- Al4CuAg2Ir (P3m1): DFT-LDA average DOS within approximately ±0.2 eV of the Fermi level 0.223 states/eV per atom
- SnHf2O (Fdd2): GGA-PBEsol average DOS within approximately ±0.2 eV of the Fermi level 0.277 states/eV per atom
- MoP2 (Cmc2_1), uniaxial strain ∥ [100]: +1.5%, transverse dimensions constant: HSE average DOS within approximately ±0.2 eV of the Fermi level 0.125 states/eV per atom, strain energy 3.525 meV/atom, uniaxial stress σ (positive in tension) 5.068 GPa
- AlB2-type ZrB2 (P6/mmm), -3% uniaxial strain along [1-100]: WC average DOS within approximately ±0.2 eV of the Fermi level 0.098 states/eV per atom
- PbFe2Cl6 (P-31m), on the lattice of PbMn2Cl6: TASK average DOS within approximately ±0.2 eV of the Fermi level 1.104 states/eV per atom, degree of spin polarisation around E_F -100 %, maximum local spin moment 3.713 μB
- GaNiZr (P-62m), fixed TiNiGa cell: r²SCAN average DOS within approximately ±0.2 eV of the Fermi level 0.467 states/eV per atom
- Lu3Se2S (Immm): r²SCAN average DOS within approximately ±0.2 eV of the Fermi level 0.423 states/eV per atom
- TiW2S2Se4 (P3m1), -1.2% strain applied along the [11-20] axis: r²SCAN+rVV10 average DOS within approximately ±0.2 eV of the Fermi level 0.265 states/eV per atom
- CdLiRb2F6 (Fm-3m), -1% (001) biaxial strain: optB88-vdW average DOS within approximately ±0.2 eV of the Fermi level 0.843 states/eV per atom, strain energy 1.122 meV/atom, mean in-plane stress (negative in compression) -0.883 GPa
- BaPdRuGe2 (I-4m2): GGA-PBEsol average DOS within approximately ±0.2 eV of the Fermi level 0.337 states/eV per atom
- CuCd6 (R-3), fixed Ag6Cu cell: r²SCAN average DOS within approximately ±0.2 eV of the Fermi level 0.297 states/eV per atom
- Cu5Ge (R32): MS2 average DOS within approximately ±0.2 eV of the Fermi level 0.278 states/eV per atom
- Ni2Ru3Mo (Amm2), -2% strain applied along the [100] axis: HSE (remark: doubtful: the k-mesh, or the interpolation on it, may be too coarse) average DOS within approximately ±0.2 eV of the Fermi level 0.717 states/eV per atom
- GaMnB (Cmmm): r²SCAN average DOS within approximately ±0.2 eV of the Fermi level 0.365 states/eV per atom
- BiTe (Fm-3m): N12-SX average DOS within approximately ±0.2 eV of the Fermi level 0.713 states/eV per atom
- Pt5Ni4Ti (P4/mmm): mBEEF average DOS within approximately ±0.2 eV of the Fermi level 0.892 states/eV per atom, degree of spin polarisation around E_F -45.54 %, maximum local spin moment 0.968 μB